DFT results

Q: What does r2SCAN meta-GGA give for MoBiO$_{4}$ [P$\bar{1}$, No. 2]?
A: The mass per unit volume is 6.94 g/cc, the E$_{hull}$ (compound itself excluded from the hull) is 67 meV atom⁻¹ and the cohesive energy of the solid is 4.98 eV/atom.

Task: estimate the r2SCAN meta-GGA result for Li24Nb7TcO32 [Cm].
Answer: mass per unit volume 4.02 g/cc, E$_{hull}$ (compound itself excluded from the hull) 6 meV atom⁻¹ and cohesive energy of the solid 5.36 eV/atom